First-principles data

Ga2Ni5Ge in I4/mmm, tetragonal; r2SCAN; nearest neighbours (Ni–Ga): 2.46 Å; nearest neighbours (Ni–Ge): 2.51 Å; nearest neighbours (Ni–Ni): 2.51 Å
K2BiInS4 in P2/m; r2SCAN+rVV10; field gradient Vzz (Bi): 2.29 ×10²¹ V/m²; field gradient's asymmetry (Bi): 0.24; quadrupole coupling size (Bi): 23.4 MHz; highest NQR line (Bi): 3.88 MHz; field gradient Vzz (In): 2.00 ×10²¹ V/m²; field gradient's asymmetry (In): 0.29
TaW3 in Immm; r2SCAN; states at Fermi level with spin-orbit coupling: 0.33 per eV per atom; cohesive energy with spin-orbit coupling: 7.67 eV/atom
MgRb6Br8 in Fm-3m, cubic; r2SCAN+rVV10; formation energy: -1.91 eV/atom